Computed values

Neutral silver on the tin site (AgSn) in monoclinic Ag2SnSb (space group P21/m) (32-atom simulation cell, with respect to the elemental phases) was studied in r2SCAN, where its energy of formation equals 0.12 eV.
monoclinic LaPtGe3(100) (space group P2/m) (slab thickness = 12.7 Å) was studied in HISS (remark: doubtful: it includes the strain energy of another functional's geometry), where its surface energy per unit area equals 1.12 J/m2.
Within HSEsol, a neutral aluminum vacancy (VAl) in hexagonal Ti2Al (space group P-62m) (36-atom host supercell) is found to have a density of electronic states g(E) within roughly 0.4 eV on either side of the Fermi level of 0.537 states/eV per atom.
Within HSE06, a neutral indium vacancy (VIn) (site 2 of 4) in monoclinic In4AlN5 (space group Cm) (30-atom host supercell) is found to have a calculated widest band gap in the vicinity of the Fermi level of 0.553 eV, a calculated energy of the lowest unoccupied state relative to the highest occupied state of 0.350 eV, a total spin moment per cell of 3 μ_B and a max. atomic spin moment ms of 0.717 μ_B.